Calculated properties

We ran PW91 on orthorhombic InCuO [#67] and found that its density of states N(E) averaged over approximately EF ± 0.4 eV is 0.157 states/eV per atom.

When monoclinic HfTaNb4N6 [#6] (uniaxial [010] strain of -3.6%, laterally clamped) is calculated with r2SCAN meta-GGA, the density of states N(E) averaged over approximately EF ± 0.4 eV is 0.266 states/eV per atom, the strain energy is 28.85 meV/atom and the uniaxial stress (+ tensile, − compressive) is -24.36 GPa.

We ran vdW-DF-C09 on Mn2PdZn [P4/mmm] (+1% biaxial strain in the (001) plane) and found that its density of states N(E) averaged over approximately EF ± 0.4 eV is 0.823 states/eV per atom and its largest on-site spin moment is 3.777 μB.

When monoclinic Zr3Ti3MoN7 [#8] is calculated with DFT (PBE), the density of states N(E) averaged over approximately EF ± 0.4 eV is 0.455 states/eV per atom.

When monoclinic ordered Hf0.625Ti0.375N [#12] (+5.4% [010]/[001] shear strain) is calculated with DFT (PBEsol), the density of states N(E) averaged over approximately EF ± 0.4 eV is 0.358 states/eV per atom, the strain energy is 16.92 meV/atom and the σ_shear is 9.527 GPa.

We ran rSCAN on monoclinic NaLiVO2 [#6] and found that its density of states N(E) averaged over approximately EF ± 0.4 eV is 0.334 states/eV per atom and its largest on-site spin moment is 1.969 μB.

We ran r2SCAN+D3(BJ) on monoclinic HfZr2TaSe8 [#12] (+1.2% [001]/[010] shear strain) (remark: doubtful) and found that its density of states N(E) averaged over approximately EF ± 0.4 eV is 0.250 states/eV per atom.

We ran DFT (PBE) on TiNbGeSi3 [C222] (on the lattice of TiZrGeSi3) and found that its density of states N(E) averaged over approximately EF ± 0.4 eV is 0.323 states/eV per atom.

We ran rSCAN on orthorhombic Nb3WO8 [#65] and found that its density of states N(E) averaged over approximately EF ± 0.4 eV is 0.410 states/eV per atom.

When trigonal VMoN2 [#164] is calculated with DFT (PBE), the density of states N(E) averaged over approximately EF ± 0.4 eV is 0.456 states/eV per atom.

We ran DFT (PBE) on orthorhombic MnCu2 [#62] (+4.5% uniaxial deformation along [100]) and found that its density of states N(E) averaged over approximately EF ± 0.4 eV is 0.652 states/eV per atom, its largest on-site spin moment is 3.265 μB, its strain energy is 7.424 meV/atom and its uniaxial stress (+ tensile, − compressive) is 3.249 GPa.

When Mo3ReS5Se3 [P3m1] is calculated with r2SCAN+D3(BJ)-ATM, the density of states N(E) averaged over approximately EF ± 0.4 eV is 0.185 states/eV per atom, the electron spin polarization in an energy window around EF is 43.72 % and the largest on-site spin moment is 0.531 μB.

We ran DFT (PBEsol) on orthorhombic Ag3Cu4Al5 [#35] (remark: doubtful) and found that its density of states N(E) averaged over approximately EF ± 0.4 eV is 0.283 states/eV per atom.

When tetragonal W3ZrGeSi7 [#107] (with the lattice vectors of W3MoGeSi7) is calculated with DFT (PBEsol), the density of states N(E) averaged over approximately EF ± 0.4 eV is 0.250 states/eV per atom.

When hexagonal TaFeGe [#189] (AFM, alternating (0001) planes) is calculated with DFT (PBEsol), the density of states N(E) averaged over approximately EF ± 0.4 eV is 0.678 states/eV per atom, the largest on-site spin moment is 1.326 μB and the energy relative to the ferromagnetically initialized state is -2.99 meV per Fe atom.

We ran SCAN on H2MnFeO4 [Pmc21] (at 4 GPa) and found that its density of states N(E) averaged over approximately EF ± 0.4 eV is 0.210 states/eV per atom, its electron spin polarization in an energy window around EF is -100 % and its largest on-site spin moment is 3.983 μB.

When orthorhombic LiTiWO5 [#38] (-1.5% uniaxial deformation along [001]) is calculated with DFT (PBEsol) (remark: doubtful), the density of states N(E) averaged over approximately EF ± 0.4 eV is 0.303 states/eV per atom.

We ran DFT (PBE) on In6As [R-3m] and found that its density of states N(E) averaged over approximately EF ± 0.4 eV is 0.451 states/eV per atom.

We ran DFT (PBE) on V2WMoS8 [P-6m2] and found that its density of states N(E) averaged over approximately EF ± 0.4 eV is 0.272 states/eV per atom, its electron spin polarization in an energy window around EF is -22.25 % and its largest on-site spin moment is 0.917 μB.

We ran DFT (PBEsol) on ZrTaC2 [Pmm2] (-2.25% biaxial strain in the (001) plane, other dimensions held) and found that its density of states N(E) averaged over approximately EF ± 0.4 eV is 0.267 states/eV per atom and its half-trace of the in-plane stress tensor (compression negative) is -17.76 GPa.

We ran BLYP on orthorhombic VTaO2Se2 [#65] (remark: doubtful: the average over energy may be far from the value at the Fermi level itself, and can even change the other way) and found that its density of states N(E) averaged over approximately EF ± 0.4 eV is 0.518 states/eV per atom.

We ran revTPSS on monoclinic WSMoO9 [#10] (remark: doubtful) and found that its density of states N(E) averaged over approximately EF ± 0.4 eV is 0.143 states/eV per atom.

When tetragonal Ca3LaGe8 [#115] (+1% (100) biaxial strain) is calculated with DFT (PBE), the density of states N(E) averaged over approximately EF ± 0.4 eV is 0.350 states/eV per atom, the strain energy is 1.045 meV/atom and the half-trace of the in-plane stress tensor (compression negative) is 0.562 GPa.

When Co4NiSi10 [I4/mmm] (-3% biaxial strain in the (110) plane, other dimensions held) is calculated with DFT (PBEsol), the density of states N(E) averaged over approximately EF ± 0.4 eV is 0.256 states/eV per atom, the strain energy is 31.93 meV/atom and the half-trace of the in-plane stress tensor (compression negative) is -14.55 GPa.

We ran r2SCAN meta-GGA on trigonal WTaSe2Te2 [#156] and found that its density of states N(E) averaged over approximately EF ± 0.4 eV is 0.385 states/eV per atom.

We ran DFT-LDA on Zr3Hf5Si8 [Pmm2] (at 2 GPa) and found that its density of states N(E) averaged over approximately EF ± 0.4 eV is 0.475 states/eV per atom.

When orthorhombic ZrAs2 (zirconium diarsenide) [#62] (+3% (100) biaxial strain) is calculated with DFT (PBEsol), the density of states N(E) averaged over approximately EF ± 0.4 eV is 0.225 states/eV per atom.

When Hf5ZrN6 [C2/m] (-2% biaxial strain in the (001) plane) is calculated with DFT (PBE), the density of states N(E) averaged over approximately EF ± 0.4 eV is 0.286 states/eV per atom.

We ran DFT (PBE) on tetragonal Co4Hf4Si7 [#139] (-3% biaxial strain in (001), no Poisson relaxation) and found that its density of states N(E) averaged over approximately EF ± 0.4 eV is 0.449 states/eV per atom, its strain energy is 41.07 meV/atom and its half-trace of the in-plane stress tensor (compression negative) is -16.77 GPa.

We ran DFT (PBEsol) on cubic MnFeTi4O8 [#216] (-2% (001) biaxial strain) and found that its density of states N(E) averaged over approximately EF ± 0.4 eV is 0.611 states/eV per atom, its electron spin polarization in an energy window around EF is -38.80 %, its largest on-site spin moment is 4.156 μB, its strain energy is 4.352 meV/atom and its half-trace of the in-plane stress tensor (compression negative) is -3.161 GPa.

We ran vdW-DF2 on orthorhombic Mo3ReS8 [#44] (+1% (010) biaxial strain) and found that its density of states N(E) averaged over approximately EF ± 0.4 eV is 0.327 states/eV per atom.

When monoclinic ordered Hf0.25Ti0.75Si [#6] (Pm ordering, 40% unlike pairs) is calculated with DFT (PBEsol), the density of states N(E) averaged over approximately EF ± 0.4 eV is 0.377 states/eV per atom and the energy relative to the Pm ordering with 30% unlike pairs is 4.054 meV/atom.